Simulation summary

| crystal | space group | case | method | remark | result |
|---|---|---|---|---|---|
| Pb5SSe2Te2 | R3m | - | PET-OMAD-S (machine-learned potential) | - | lowest optical phonon at the zone centre (negative if imaginary) 29.45 cm⁻¹; mean lattice thermal conductivity at 300 K 0.975 W/(m K); lattice thermal conductivity across the c axis at 300 K 0.941 W/(m K); lattice thermal conductivity along the c axis at 300 K 1.043 W/(m K); mean lattice thermal conductivity at 300 K with a single isotope of each element 0.976 W/(m K) |
| rhombohedral LuInSe2 | R3m | - | HSE06 | - | lowest optical phonon at the zone centre (negative if imaginary) 39.16 cm⁻¹ |
| hexagonal PbZnSSe | P63mc | at 1 GPa | rVV10 | - | lowest optical phonon at the zone centre (negative if imaginary) 18.32 cm⁻¹ |
| Cd4BeSe2Te3 | Imm2 | - | r2SCAN | - | lowest optical phonon at the zone centre (negative if imaginary) 29.38 cm⁻¹ |
| orthorhombic HfIrCu | Cmcm | - | PBEsol | - | lowest optical phonon at the zone centre (negative if imaginary) 85.21 cm⁻¹ |
| Al2SeSI2 | P-1 | - | LDA | doubtful: it relaxed to a cell whose proportions differ from the given one's by over 8% | lowest optical phonon at the zone centre (negative if imaginary) 26.94 cm⁻¹ |
| tetragonal CsCo2P2 | I4/mmm | +0.8% uniaxial strain along [001] | r2SCAN | - | lowest optical phonon at the zone centre (negative if imaginary) 71.24 cm⁻¹ |
| ZrTiSe2Te2 | P3m1 | - | r2SCAN+D3(BJ) | - | lowest optical phonon at the zone centre (negative if imaginary) 24.34 cm⁻¹ |
| tetragonal PtCo3Al4 | P4/mmm | - | r2SCAN | - | lowest optical phonon at the zone centre (negative if imaginary) 68.65 cm⁻¹ |
| orthorhombic Nb5Mo | Cmmm | -3.6% uniaxial strain along [010], other dimensions held | HSE06 | doubtful: differences from other cells or methods may come from unequal k-meshes, smearings or other settings | lowest optical phonon at the zone centre (negative if imaginary) 124.1 cm⁻¹ |
| rhombohedral Au2AgZn | R-3m | - | MACE-MPA-0 (machine-learned potential) | - | lowest optical phonon at the zone centre (negative if imaginary) 39.49 cm⁻¹ |
| monoclinic SrIn2O4 | P21/m | - | r2SCAN | - | lowest optical phonon at the zone centre (negative if imaginary) 76.18 cm⁻¹; mean electronic relative permittivity 3.789; long-wavelength refractive index (mean over directions) 1.946 |
| ScAgMo2O8 | I-4m2 | at 7.5 GPa | r2SCAN | - | lowest optical phonon at the zone centre (negative if imaginary) -66.08 cm⁻¹ |
| rhombohedral B5N2As3 | R3m | at 3 GPa | PBEsol | - | lowest optical phonon at the zone centre (negative if imaginary) 95.73 cm⁻¹ |
| monoclinic Li2HgSnSeTe3 | Cm | +1.6% uniaxial strain along [010] | PET-OMat-S (machine-learned potential) | - | lowest optical phonon at the zone centre (negative if imaginary) 32.66 cm⁻¹ |
| cubic ordered Lu3Al0.5Ga0.5N | Fm-3m | - | r2SCAN | - | lowest optical phonon at the zone centre (negative if imaginary) 38.12 cm⁻¹ |
| tetragonal TaAuNi2 | I4/mmm | - | HSE06 | - | lowest optical phonon at the zone centre (negative if imaginary) 101.6 cm⁻¹ |
| W2NiAl3 | R-3m | -1.5% uniaxial strain along [0001] | HSE06 | - | lowest optical phonon at the zone centre (negative if imaginary) 118.3 cm⁻¹ |
| B3 ZnO | - | +2.4% uniaxial strain along [001], other dimensions held | r2SCAN | - | lowest optical phonon at the zone centre (negative if imaginary) 367.4 cm⁻¹ |
| monoclinic Li2ZnSiS2Te2 | C2 | - | B3LYP | - | lowest optical phonon at the zone centre (negative if imaginary) 76.43 cm⁻¹ |
| monoclinic ZnBr3 | C2 | on the lattice of CdBr3 | WC | - | lowest optical phonon at the zone centre (negative if imaginary) 25.12 cm⁻¹ |
| tetragonal SrAlAgSn2 | I-4m2 | - | PET-OMat-S (machine-learned potential) | - | lowest optical phonon at the zone centre (negative if imaginary) -62.21 cm⁻¹ |
| hexagonal CsTbS2 | P63/mmc | - | r2SCAN | - | lowest optical phonon at the zone centre (negative if imaginary) 36.02 cm⁻¹ |
| Cr3Si-type Mo3Sn | - | -3% biaxial strain in the (001) plane, other dimensions held | CHGNet 0.3.0 (machine-learned potential) | - | lowest optical phonon at the zone centre (negative if imaginary) 93.02 cm⁻¹ |